1. pristine α-Al₂O₃(0001), ordered monolayer of the phosphonic acid C10H6F17O3P (R-PO(OH)2 → RPO3H* + H*, R = 1H,1H,2H,2H-perfluorodecyl, H* on a surface anion), 2.56 molecules per nm², 1 per cell: optB88-vdW on rev-vdW-DF2 geometries (remark: not checked against measurements; protons moved, so the layer isn't quite the equation's product; includes a rearrangement of the surface) reaction energy per molecule (from the uncoated surface and the gas, negative if favourable) -5.44 eV
2. clean Cu(111) single-crystal surface, ordered monolayer of the thiol C4H10S (R-SH → RS* + ½ H2, R = butyl), 3.64 molecules per nm², 1 per cell: r2SCAN+rVV10 on rev-vdW-DF2 geometries (remark: not checked against measurements; without the metal adatoms that real thiolates bind) reaction energy per molecule (from the uncoated surface and the gas, negative if favourable) -1.63 eV